When ferroelectric t-PbTiO3(001) (P4mm) between (001)-oriented rhodium plates with no voltage across them (17 cation planes thick, ending in PbO, fcc Rh strained to fit the film, abrupt single-domain model) is calculated with TASK on r2SCAN+rVV10 geometries (remark: the same calculation in r2SCAN+rVV10 missed its lab check; includes any change in the interface's bonding), the ΔΦB for electrons (P away from electrode − P toward electrode) is 0.33 eV.

We ran PBEsol on r2SCAN+rVV10 geometries on a shorted capacitor of wurtzite AlN (0001) between Nb-ended NbN(111) electrodes (8 cation planes thick, rock-salt NbN strained to fit the film, abrupt single-domain model) (remark: the same calculation in r2SCAN+rVV10 missed its lab check; an electrode reconstructed; includes any change in the interface's bonding) and found that its ΔΦB for electrons (P away from electrode − P toward electrode) is 0.49 eV.